DFT results

At the DFT-r2SCAN level, a neutral vacancy on the Si sublattice in ordered Si0.25Ge0.75 in #115 (32-atom supercell) (remark: doubtful: the moment doesn't fit the electron count, so bands are partly filled on this k-mesh) shows a net spin magnetic moment per cell of 0.665 Bohr magnetons and a largest local spin magnetic moment μ_spin of 0.038 Bohr magnetons.

According to r²SCAN+D3(BJ), a neutral vacancy on the Si sublattice (site 2 of 2) in ordered Ge0.5Si2.5N4 in #82 (28-atom supercell) has a net spin magnetic moment per cell of 4 Bohr magnetons and a largest local spin magnetic moment μ_spin of 0.271 Bohr magnetons.

At the DFT-r2SCAN level, a neutral vacancy on the S sublattice (site 3 of 4) in HfSnS4 in #156 (24-atom supercell) (remark: doubtful: the moment doesn't fit the electron count, so bands are partly filled on this k-mesh) shows a net spin magnetic moment per cell of 1.388 Bohr magnetons and a largest local spin magnetic moment μ_spin of 0.202 Bohr magnetons.

At the r²SCAN0 level, a Sn atom occupying an Al lattice site (next to 2 P and 2 Sb) in ordered In0.5Al0.5As0.25P0.25Sb0.5 in #25 (Sn doping level: 25%) (remark: doubtful) shows a net spin magnetic moment per cell of 0.000 Bohr magnetons and a largest local spin magnetic moment μ_spin of 0.000 Bohr magnetons.

According to DFT-PBE, a N atom occupying an O lattice site (1-fold site) in tetragonal PbTiO3 in #99 (N doping level: 8.33%) (remark: doubtful) has a net spin magnetic moment per cell of 0.184 Bohr magnetons and a largest local spin magnetic moment μ_spin of 0.074 Bohr magnetons.

According to DFT-HSE06, an I atom occupying a Te lattice site (site 1 of 3) in a sheet of ordered Sb2S1.5Te1.5 (on 1 of 6 sublattice sites) (remark: doubtful) has a net spin magnetic moment per cell of 0.000 Bohr magnetons and a largest local spin magnetic moment μ_spin of 0.000 Bohr magnetons.

According to WC, Zn substituting for Ga (site 2 of 2) in YScGa4N6 in Cm (25% Zn) has a net spin magnetic moment per cell of 0.964 Bohr magnetons and a largest local spin magnetic moment μ_spin of 0.108 Bohr magnetons.

At the DFT-r2SCAN level, a Mg atom occupying an In lattice site (next to 3 As and 1 Sb) in In2AlAs2Sb in #156 (-1.6% biaxial strain in the (0001) plane (indexed on the ordered cell), 25% Mg doping) (remark: doubtful) shows a net spin magnetic moment per cell of 0.188 Bohr magnetons and a largest local spin magnetic moment μ_spin of 0.039 Bohr magnetons.

At the RPBE level, a C atom occupying a N lattice site (4-fold site) in MgSiN2 in #160 (C doping level: 12.5%) shows a net spin magnetic moment per cell of 1 Bohr magnetons and a largest local spin magnetic moment μ_spin of 0.518 Bohr magnetons.

According to DFT-r2SCAN, a neutral native Al interstitial in ordered Sc0.5Al0.5N in #160 (28-atom supercell) (remark: doubtful: the moment doesn't fit the electron count, so bands are partly filled on this k-mesh) has a net spin magnetic moment per cell of 1.946 Bohr magnetons and a largest local spin magnetic moment μ_spin of 0.216 Bohr magnetons.

At the DFT-PBEsol level, Si substituting for N (site 2 of 6) in InAlN2 in P3m1 (1 in 18) (remark: doubtful: the moment doesn't fit the electron count, so bands are partly filled on this k-mesh) shows a net spin magnetic moment per cell of 1.123 Bohr magnetons and a largest local spin magnetic moment μ_spin of 0.207 Bohr magnetons.

At the DFT-r2SCAN level, a neutral Si vacancy (next to 4 N) in BaSi6N8O in Imm2 (32-atom cell) shows a net spin magnetic moment per cell of 4 Bohr magnetons.

At the WC level, Te substituting for I (site 1 of 3) in Ag4BrI3 in P3m1 (1 in 12) (remark: doubtful: the moment doesn't fit the electron count, so bands are partly filled on this k-mesh) shows a net spin magnetic moment per cell of 0.547 Bohr magnetons and a largest local spin magnetic moment μ_spin of 0.177 Bohr magnetons.

At the DFT (LDA) level, an Ag atom occupying a Pb lattice site (site 2 of 2) in Pb3ZrTi2O9 in #25 (on 1 of 6 sublattice sites) shows a net spin magnetic moment per cell of 1 Bohr magnetons and a largest local spin magnetic moment μ_spin of 0.329 Bohr magnetons.

According to DFT-HSE06, neutral H at an interstitial site in Zn6S3SeTe2 in #25 (24-atom supercell) (remark: doubtful) has a net spin magnetic moment per cell of 0.500 Bohr magnetons and a largest local spin magnetic moment μ_spin of 0.109 Bohr magnetons.

At the DFT-PBEsol level, a Zn atom occupying a B lattice site in calcite-type LuBO3 (Zn doping level: 25%) (remark: doubtful: the moment doesn't fit the electron count, so bands are partly filled on this k-mesh) shows a net spin magnetic moment per cell of 0.838 Bohr magnetons and a largest local spin magnetic moment μ_spin of 0.209 Bohr magnetons.

According to DFT-r2SCAN, a Nb atom occupying a Ti lattice site in a sheet of Ti3SnS8 (on 1 of 9 sublattice sites) (remark: doubtful) has a net spin magnetic moment per cell of 0.500 Bohr magnetons and a largest local spin magnetic moment μ_spin of 0.176 Bohr magnetons.

According to DFT (LDA), a neutral Al vacancy (site 2 of 3) in In2GaAl3N6 in Cm (36-atom cell) has a net spin magnetic moment per cell of 3 Bohr magnetons and a largest local spin magnetic moment μ_spin of 0.617 Bohr magnetons.

At the DFT-PBEsol level, a neutral native P interstitial in ordered In0.5Al0.5P0.5As0.5 in #160 (-1.5% biaxial epitaxial strain on (0001) (ordered-phase indexing), 28-atom simulation cell) (remark: doubtful: the moment doesn't fit the electron count, so bands are partly filled on this k-mesh) shows a net spin magnetic moment per cell of 0.700 Bohr magnetons and a largest local spin magnetic moment μ_spin of 0.098 Bohr magnetons.

At the PBEsol+D3(BJ) level, a Se atom occupying a Br lattice site in Mg4AsBr3Cl2 in #157 (on 1 of 9 sublattice sites) shows a net spin magnetic moment per cell of 1 Bohr magnetons and a largest local spin magnetic moment μ_spin of 0.210 Bohr magnetons.

According to DFT-PBE, a neutral Ga antisite on the As site (site 1 of 6) in GaAl5As6 in #156 (48-atom supercell) (remark: doubtful) has a net spin magnetic moment per cell of 0.222 Bohr magnetons and a largest local spin magnetic moment μ_spin of 0.025 Bohr magnetons.

At the AM05 level, a neutral Ga antisite on the As site (next to 1 Ga and 3 In) in In4Ga3As7 in #1 (28-atom supercell) shows a net spin magnetic moment per cell of 0.002 Bohr magnetons and a largest local spin magnetic moment μ_spin of 0.000 Bohr magnetons.

According to DFT-r2SCAN, a neutral vacancy on the Sb sublattice in B2AsSb in #115 (32-atom supercell) has a net spin magnetic moment per cell of 1 Bohr magnetons and a largest local spin magnetic moment μ_spin of 0.196 Bohr magnetons.

According to DFT-PBEsol, a neutral Tl vacancy in Tl2O3 in R-3c (30-atom cell) (remark: doubtful: the moment doesn't fit the electron count, so bands are partly filled on this k-mesh) has a net spin magnetic moment per cell of 3.125 Bohr magnetons and a largest local spin magnetic moment μ_spin of 0.626 Bohr magnetons.

According to HSEsol, a Mn atom occupying a Sn lattice site in NbSnS2 in #194 (on 1 of 8 sublattice sites) has a net spin magnetic moment per cell of 3.063 Bohr magnetons and a largest local spin magnetic moment μ_spin of 4.470 Bohr magnetons.

According to AM05, a Sb atom occupying a Te lattice site (site 2 of 2) in ordered CdS0.25Se0.25Te0.5 in #160 (on 1 of 8 sublattice sites) (remark: doubtful: the moment doesn't fit the electron count, so bands are partly filled on this k-mesh) has a net spin magnetic moment per cell of 0.575 Bohr magnetons and a largest local spin magnetic moment μ_spin of 0.230 Bohr magnetons.

According to DFT-r2SCAN, a P atom occupying a S lattice site in SnS2 in #141 (on 1 of 16 sublattice sites) has a net spin magnetic moment per cell of 0.997 Bohr magnetons and a largest local spin magnetic moment μ_spin of 0.318 Bohr magnetons.

According to DFT-HSE06, Bi substituting for Te (next to 3 W) in WMoSe2Te2 in P3m1 (1 in 8) (remark: doubtful) has a net spin magnetic moment per cell of 0.500 Bohr magnetons and a largest local spin magnetic moment μ_spin of 0.096 Bohr magnetons.

At the r²SCAN+rVV10 level, a neutral vacancy on the O sublattice (site 4 of 4) in MnFeV2O7 in #5 (33-atom supercell) (remark: doubtful: the moment doesn't fit the electron count, so bands are partly filled on this k-mesh) shows a net spin magnetic moment per cell of 27.64 Bohr magnetons and a largest local spin magnetic moment μ_spin of 3.993 Bohr magnetons.

At the DFT-PBEsol level, a Si atom occupying a P lattice site (site 1 of 2) in ordered AlP0.4As0.4Sb0.2 in #44 (on 1 of 6 sublattice sites) (remark: doubtful) shows a net spin magnetic moment per cell of 0.436 Bohr magnetons and a largest local spin magnetic moment μ_spin of 0.049 Bohr magnetons.

At the DFT-PBE level, Al substituting for Sn in CaSnSiO5 in C2/c (1 in 4) shows a net spin magnetic moment per cell of 1 Bohr magnetons and a largest local spin magnetic moment μ_spin of 0.230 Bohr magnetons.

At the mBJ level, a neutral vacancy on the Be sublattice in BeSiP2 in #160 (52-atom supercell) (remark: doubtful) shows a net spin magnetic moment per cell of 0.001 Bohr magnetons.